Calculated properties

IrMn3Ag2 (Pm) by DFT (PBEsol) → magnetic moment per atom 0.6 μB per atom
CaTaNbFe3 (I4/mmm), constrained to the CaTaNbRu3 lattice by DFT (PBEsol) (remark: doubtful) → magnetic moment per atom 0.0 μB per atom